DFT results

| crystal | system | theory | remark | W 4f7/2 core-level binding energy relative to EF (calibrated against one experimental peak) [eV] | W 4f7/2 binding energy shift relative to the substrate peak [eV] |
|---|---|---|---|---|---|
| bare W(110) | surface W atom (bonded to 10 W, and to As of the adsorbate; 0.1 Å above the adsorbate-free surface's top heavy atom) beside intact adsorbed AsH3, coverage 0.88 per nm² | RPBE ΔSCF on r²SCAN+rVV10 geometries | its lab check passed, but had no case like this; at best metastable, as a reacted form is lower | 31.07 | -0.32 |